* tetragonal CsAuBr3 perovskite in I4/mmm, biaxial ε∥ = -0.8%, (001) plane: revTPSS volume 34.6 Å³ per atom
* orthorhombic Sn2CuO3 in Pmmn: SCAN (remark: doubtful: it includes the strain energy of another functional's geometry) formation energy -1.10 eV per atom